Formula  Functional  Remark  Result
single Sb adatom at a close-packed step of Nb(110)  RPBE  the same calculation in r2SCAN+rVV10 missed its lab check on barriers; the slab's magnetism may be an artefact  E_a for hopping on the upper terrace 0.311 eV; diffusion barrier for hopping along the lower step edge 0.534 eV; E_a for step descent by hopping (initial state at the upper step edge) 0.973 eV; saddle-point energy for hopping down the step relative to the terrace-diffusion saddle point 0.671 eV; activation energy for step descent via the exchange mechanism, starting at the upper edge 0.716 eV; excess energy of the exchange-descent transition state over the terrace-diffusion transition state 0.414 eV
a single Ru adatom at an A step (with a square microfacet) of Re(0001)  r²SCAN+rVV10  this method missed its lab check on barriers  E_a for hopping on the upper terrace 0.598 eV; diffusion barrier for hopping along the lower step edge 1.181 eV; E_a for step descent by hopping (initial state at the upper step edge) 1.083 eV; saddle-point energy for hopping down the step relative to the terrace-diffusion saddle point 0.303 eV; activation energy for step descent via the exchange mechanism, starting at the upper edge 0.803 eV; excess energy of the exchange-descent transition state over the terrace-diffusion transition state 0.024 eV
isolated Nb adatom on Al(111) at an A step (square microfacet)  r²SCAN+rVV10  this method missed its lab check on barriers; the adatom is metastable, as it's lower once it enters or rearranges the surface; functionals disagree on its spin  E_a for hopping on the upper terrace 0.132 eV; diffusion barrier for hopping along the lower step edge 0.464 eV; E_a for step descent by hopping (initial state at the upper step edge) 1.026 eV; saddle-point energy for hopping down the step relative to the terrace-diffusion saddle point 0.867 eV; activation energy for step descent via the exchange mechanism, starting at the upper edge 0.015 eV; excess energy of the exchange-descent transition state over the terrace-diffusion transition state -0.145 eV
single Mg adatom at a close-packed step of Ir(100)  r²SCAN+rVV10  this method missed its lab check on barriers  E_a for hopping on the upper terrace 0.656 eV; diffusion barrier for hopping along the lower step edge 0.438 eV; E_a for step descent by hopping (initial state at the upper step edge) 1.037 eV; saddle-point energy for hopping down the step relative to the terrace-diffusion saddle point 0.461 eV